At the DFT-HSE06 level, a lattice vacancy paired with Si at a substitutional site in cubic C (Fd3̄m) (charge 0, spin 1, about D3d symmetry, nucleus: C with 4 C at 1.53 to 1.55 Å, 2.46 Å from the atom with the most spin, mean of 12 alike) shows a carbon-13 contact hyperfine coupling of 4.04 MHz, a b(¹³C) (where A∥ = a + 2b) of 1.39 MHz, a net spin within the atom's Voronoi cell of 0.018 electrons, a PAW-sphere s spin population of the atom of 0.002 electrons and a p-projected spin magnetization within the atom's PAW sphere of 0.013 electrons.